Simulation summary

[r2SCAN] Ti2CN [I4_1/amd], platinum diffusion via vacancies, alloy with ordered site occupancy, diffusing atom at a Ti lattice site, forming a pair with a missing Ti atom (remark: this method missed its lab check): extrinsic diffusion activation energy (fixed vacancy concentration) = 3.17 eV
[optB86b-vdW on r2SCAN geometries] TiSi [Pnma], Au migration by the vacancy mechanism, on Ti's site, paired with a vacancy of Ti, axes b < c < a (remark: the same calculation in r2SCAN missed its lab check): extrinsic diffusion activation energy (fixed vacancy concentration) = 2.71 eV
[PBEsol on r2SCAN geometries] NbB2 [P6/mmm], molybdenum diffusion via vacancies, Nb-site substitutional–vacancy pair, vacancy also on the Nb site (remark: the same calculation in r2SCAN missed its lab check): extrinsic diffusion activation energy (fixed vacancy concentration) = 5.85 eV
[optB86b-vdW on r2SCAN geometries] AlMo3 [Pm-3n], lithium diffusion via vacancies, Mo-site substitutional–vacancy pair, vacancy also on the Mo site (remark: the same calculation in r2SCAN missed its lab check; an upper bound): extrinsic diffusion activation energy (fixed vacancy concentration) = 2.54 eV
[optB86b-vdW on r2SCAN geometries] NiAl [Pm-3m], Ca migration by the vacancy mechanism, starting from Ca on Ni's site and a vacancy of Ni, whose lowest pair has Ca moved to Al's site (remark: the same calculation in r2SCAN missed its lab check; may not be converged with the cell's size; an upper bound): extrinsic diffusion activation energy (fixed vacancy concentration) = 2.36 eV
[PBEsol on r2SCAN geometries] ZrN [Fm-3m], iridium diffusion via vacancies, N-site substitutional–vacancy pair, vacancy also on the N site (remark: the same calculation in r2SCAN missed its lab check): extrinsic diffusion activation energy (fixed vacancy concentration) = 3.46 eV
[r2SCAN] ScAl [Pm-3m], Si migration by the vacancy mechanism, on Al's site, paired with a vacancy of Al (remark: this method missed its lab check; the whole cell distorts, so it may depend on the cell's size; an upper bound): extrinsic diffusion activation energy (fixed vacancy concentration) = 2.48 eV
[RPBE on r2SCAN geometries] Ru2Al3 [I4/mmm], Re migration by the vacancy mechanism, on Al's site, paired with a vacancy of Al (remark: the same calculation in r2SCAN missed its lab check): extrinsic diffusion activation energy (fixed vacancy concentration) = 0.68 eV
[PBEsol on r2SCAN geometries] AlOs [Pm-3m], sodium diffusion via vacancies, Al-site substitutional–vacancy pair, vacancy also on the Al site (remark: the same calculation in r2SCAN missed its lab check; a lower, disordered structure isn't counted): extrinsic diffusion activation energy (fixed vacancy concentration) = 2.81 eV
[RPBE on r2SCAN geometries] AlIr [Pm-3m], nickel diffusion via vacancies, Ir-site substitutional–vacancy pair, vacancy also on the Ir site (remark: the same calculation in r2SCAN missed its lab check; may not be converged with the cell's size; an upper bound): extrinsic diffusion activation energy (fixed vacancy concentration) = 4.20 eV
[RPBE on r2SCAN geometries] ZrSi2 [Cmcm], titanium diffusion via vacancies, replacing Zr, paired with a vacancy on the Zr sublattice, axis lengths c < a < b (remark: the same calculation in r2SCAN missed its lab check): extrinsic diffusion activation energy (fixed vacancy concentration) = 4.57 eV
[r2SCAN] TiC [Fm-3m], Ga migration by the vacancy mechanism, on C's site, paired with a vacancy of C (remark: this method missed its lab check): extrinsic diffusion activation energy (fixed vacancy concentration) = 2.61 eV
[r2SCAN] HfB2 [P6/mmm], sodium diffusion via vacancies, Hf-site substitutional–vacancy pair, vacancy also on the Hf site (remark: this method missed its lab check; may not be converged with the cell's size): extrinsic diffusion activation energy (fixed vacancy concentration) = 6.04 eV
[r2SCAN] Mo3Si [Pm-3n], sodium diffusion via vacancies, Mo-site substitutional–vacancy pair, vacancy also on the Mo site (remark: this method missed its lab check): extrinsic diffusion activation energy (fixed vacancy concentration) = 2.54 eV
[optB86b-vdW on r2SCAN geometries] Ta2N [P-31m], Bi migration by the vacancy mechanism, on Ta's site, paired with a vacancy of Ta (remark: the same calculation in r2SCAN missed its lab check): extrinsic diffusion activation energy (fixed vacancy concentration) = 2.72 eV
[r2SCAN] AlV2C [P6_3/mmc], rhodium diffusion via vacancies, Al-site substitutional–vacancy pair, vacancy also on the Al site (remark: this method missed its lab check): extrinsic diffusion activation energy (fixed vacancy concentration) = 1.07 eV